Calculated properties

[r2SCAN+D3(BJ)] tetragonal LaC2 (remark: doubtful: it includes the strain energy of another functional's geometry): E_f = -0.4 eV atom⁻¹; vs experiment: formation enthalpy = -17 kcal/mol (298 K)
[GGA-PBEsol] lead tin telluride PbSnTe2, thin film exposing the (110) face, approximately 10 Å thick, {100} in cubic notation: ionization energy = 4.1 eV
[BLYP] rutile-type IrO2: DOS near EF (about ±0.4 eV) = 0.472 states/eV per atom
[PET-MAD-S 1.6 (machine-learned potential)] BaSrSi2N4 (Cmc21): speed of sound (shear waves, polycrystal) = 2.559 km/s, Debye temperature from elastic wave velocities = 351.6 K
[LDA] indium telluride In2Te5 (Cmc21), free-standing 2D crystal, layer number N = 1: ionization energy = 5.1 eV
[HSE] wurtzite ZnO (P63mc), N_O defect, substitution level 1/18: theoretical largest energy gap near the Fermi level = 1.665 eV, theoretical energy gap between occupied and unoccupied states = 0.000 eV, cell spin magnetic moment = 1 μ_B, max. atomic spin moment ms = 0.449 μ_B; vs experiment: undoped ZnO (adamantine, P63mc): band gap = 3.3 eV (300 K)
[GGA-PBE] hafnium titanium nitride Hf2Ti5N7 (P-1), Sn_Ti defect (site 3 of 3), substitution level 1/10 (remark: doubtful: it includes the strain energy of another functional's geometry): energy of substitution = 6.9 eV
[GGA-PBEsol] InBP2 (R3m), neutral H interstitial, 28-atom cell: DOS near EF (about ±0.4 eV) = 0.152 states/eV per atom
[r²SCAN] InBiSb4Se6Te3, free-standing 2D crystal: ΔE_mix vs. isostructural 2D Bi2Sb4Se6Te3 and 2D In2Sb4Se6Te3 = 1.875 meV/atom
[GGA-PBEsol] lanthanum lutetium oxide LaLuO3 (Pnma), Cl_O defect (4-fold site), doped with 8.33% chlorine: lattice constant a = 5.882 Å, b-axis lattice constant = 8.803 Å, unit-cell edge length c = 5.943 Å, mean distance between the dopant and its 4 nearest neighbours = 2.741 Å, atomic volume change ΔΩ/Ω0 = 6.890 %
[GGA-PBEsol] molybdenum phosphide MoP (P-6m2), (11-20) surface, 9.6 Å slab (remark: doubtful: it includes the strain energy of another functional's geometry): surface energy σ = 2.8 J/m2
[GGA-PBEsol] Al2AsBi (P3m1), (11-20) surface, 8.5 Å film: electron affinity χ = 3.8 eV
[MS2] hexagonal ReB2, O_i^{0} defect, Re-rich environment, 54 atoms per supercell (remark: doubtful: it includes the strain energy of another functional's geometry): defect formation energy = 2.8 eV
[LDA] TaV2 Laves phase (Fd-3m), v_Ta^{0} defect, simulation box of 24 atoms: DOS near EF (about ±0.4 eV) = 1.210 states/eV per atom
[PBE+D3(BJ)] indium gallium selenide InGaSe2 (Pmn21): theoretical minimum direct band gap = 0.466 eV
[PET-OMat-S (machine-learned potential)] orthorhombic YCrO3 (remark: not the ground state): V/N = 11 Å3/atom